Computed values

La₆BiP₂Te₃ in No. 12 by r²SCAN+rVV10 -> mean net atomic charge of La from Bader analysis 1.57 e, mean net atomic charge of Bi from Bader analysis -1.56 e, mean net atomic charge of P from Bader analysis -1.91 e, mean net atomic charge of Te from Bader analysis -1.35 e
C₈H₁₂N₂NiO₄S in No. 26 by r²SCAN+rVV10 -> magnetization 0.096 T
AlTiW₂O₈ in No. 2 by r²SCAN+U -> mean net atomic charge of Al from Bader analysis 2.60 e, mean net atomic charge of Ti from Bader analysis 2.38 e, mean net atomic charge of W from Bader analysis 2.73 e, mean net atomic charge of O from Bader analysis -1.30 e
CaCuSbSe₃ in No. 11 by r2SCAN -> energy above the convex hull 84 meV per atom, atomization energy per atom 3.54 eV/atom, density 5.26 g/cm3, DFT+SOC formation energy -0.851 eV/atom
Mg₂Zr₃NiIr₂Al in No. 38 by r2SCAN -> ε2 at 0.5 eV excluding the intraband (Drude) term 106, ε2 at 0.75 eV excluding the intraband (Drude) term 51, ε2 at 1 eV excluding the intraband (Drude) term 32, ε2 at 1.25 eV excluding the intraband (Drude) term 29, ε2 at 1.5 eV excluding the intraband (Drude) term 27, ε2 at 2 eV excluding the intraband (Drude) term 22
Ti₃O₅ (trititanium pentoxide) in No. 13 by r²SCAN+U -> pressure derivative of the band gap -10.5 meV/GPa, computed dE_g/d ln V 2.03 eV, computed dE_g^dir/d ln V 1.92 eV, logarithmic volume derivative of the magnetic moment 0.64, incompressibility K 193 GPa
C₂₈H₂₆N₄NiS₄ in No. 2 by r²SCAN+rVV10 -> energy above the convex hull 195 meV per atom, atomization energy per atom 4.98 eV/atom, density 1.57 g/cm3
K₂TlSnCl₅ in No. 36 by r²SCAN+rVV10 -> V/N 29.1 Å^3/atom
Mg₁₆WAl₁₂ in No. 160 by r2SCAN -> shortest Al–Al distance 2.59 Å, dNN(Mg–W) 2.75 Å, dNN(Mg–Al) 2.86 Å, shortest Mg–Mg distance 2.95 Å
Y₄RhSeS₂ in No. 10 by r2SCAN -> real part ε1 of the complex permittivity for 633 nm light 6.5, imaginary dielectric function ε2(633 nm) 5.5
Sc₄Pd₇Si₂ in No. 55 by r2SCAN -> average Bader volume per Sc atom 10.7 Å³, average Bader volume per Pd atom 20.1 Å³, average Bader volume per Si atom 13.9 Å³
Ac(HF)(BF₄)₂F in No. 11 by r2SCAN -> C44 20.0 GPa, C55 27.5 GPa, C66 13.0 GPa, C15 -2.7 GPa, C25 6.0 GPa, C35 0.2 GPa
C₁₁H₁₀BrNO₂ in No. 4 by HSE06 -> computed smallest valence-to-conduction band separation at the same k-point 4.00 eV, bandgap calculated with spin–orbit coupling (SOC) 3.88 eV
Mo₂CoNi in No. 47 by r2SCAN -> average Bader volume per Mo atom 13.9 Å³, average Bader volume per Co atom 11.9 Å³, average Bader volume per Ni atom 12.2 Å³
RbTl₂PbBr₅ in No. 71 by r²SCAN+rVV10 -> me* along a 0.15 m0, b-axis electron effective mass 0.95 m0, electron effective mass along the c axis 1.6 m0
RaHgF₄ in No. 15 by r²SCAN + SOC -> energy separation of the spin-split valence bands 0.00 meV, α (VB spin splitting) 0.00 eV Å, spin splitting ΔCB 0.00 meV, CB spin-splitting coefficient α 0.00 eV Å
TiMn2C in P4/nmm by r2SCAN -> spectral reflectance R(λ) at 450 nm 46 %, spectral reflectance R(λ) at 550 nm 47 %, spectral reflectance R(λ) at 633 nm 49 %, spectral reflectance R(λ) at 650 nm 50 %
BSeCl in No. 12 by r²SCAN+rVV10 shifted to the HSE06 gap -> direct optical absorption onset E_onset at 1 μm⁻¹ 2.98 eV, computed energy difference ΔE (absorption onset minus band gap) 0.09 eV, direct optical absorption onset E_onset at 10 μm⁻¹ 2.99 eV, 589 nm absorption coefficient due to k-conserving transitions 0.00 per μm, η_max of an ideal 0.5 μm thick solar cell (direct transitions only) 4.7 %
Ta₆V₅Ru in No. 71 by r2SCAN -> formation enthalpy -0.12 eV/atom
Nb₂Fe₅GeB₂ in No. 127 by r2SCAN -> computed band gap 0.00 eV
K₄P₂O₆·4H₂O in No. 9 by r2SCAN -> me* (19° from c*) 0.63 m0, electron mass 19° off the a-axis 0.68 m0, b-axis electron effective mass 0.97 m0
SrPd₃S₄ in No. 223 by r2SCAN -> dNN(Pd–S) 2.38 Å, dNN(Sr–S) 2.92 Å
Ga₂Se₂S in No. 9 by r2SCAN -> C46 -0.6 GPa
CsTlHg2Cl6 in C2/c by r²SCAN+rVV10 -> electric field gradient Vzz at Cs -4.37 ×10²¹ V/m², ηQ(Cs) 0.07, size of the Cs NMR quadrupolar coupling CQ 0.362 MHz, highest Cs NQR frequency 0.078 MHz, electric field gradient Vzz at Tl -9.80 ×10²¹ V/m², ηQ(Tl) 0.25